{"compound": "cubic BN (110)", "system": "thickness t = 16.6 Å", "method": "non-SCC DFTB+LJ (tight binding)", "γ_surf [J m⁻²]": 1.74}
{"compound": "GaScMgO₄ (11-20)", "space_group": "R3m", "system": "thickness t = 6.6 Å", "method": "DFT (PBEsol)", "γ_surf [J m⁻²]": 1.21}
{"compound": "L21 SnCo₂Zr (110)", "system": "thickness t = 4.4 Å", "method": "DFT (PBEsol)", "γ_surf [J m⁻²]": 1.66}
{"compound": "Cu₃Ni₂ (001)", "space_group": "C2/m", "system": "thickness t = 12.0 Å", "method": "PET-OMat-S (machine-learned potential)", "γ_surf [J m⁻²]": 2.40}
{"compound": "ZnHg₃Cd₂Te₆ (010)", "space_group": "Cm", "system": "thickness t = 20.2 Å", "method": "DFT (LDA)", "γ_surf [J m⁻²]": 0.28}
{"compound": "Heusler InCu₂Sc (110)", "space_group": "Fm-3m", "system": "thickness t = 6.7 Å", "method": "PET-MAD-S 1.6 (machine-learned potential)", "γ_surf [J m⁻²]": 1.39}
{"compound": "Cd2SnO4", "space_group": "Pbam", "system": "(010) surface, 5.0 Å film", "method": "SevenNet-l3i5 (machine-learned potential)", "γ_surf [J m⁻²]": 0.76}
{"compound": "Ni (001)", "space_group": "Fm-3m", "system": "thickness t = 15.8 Å", "method": "WC", "remark": "doubtful: it includes the strain energy of another functional's geometry", "γ_surf [J m⁻²]": 2.60, "measured": "Ni (Fm-3m): mean surface energy 1.82 J/m²"}